compound  case  method  remark  BE(F 1s) relative to E_vac of the surface prior to adsorption (single-line experimental calibration) [eV]
bare (-111) surface of monoclinic HfO2  F atom (bonded to C, and to Hf of the surface) of intact adsorbed hexafluorobutadiene, θ = 0.76 nm⁻²  HSE06 ΔSCF on r2SCAN+rVV10 geometries  its lab check passed, but had no case like this; at best metastable, as a reacted form is lower  691.65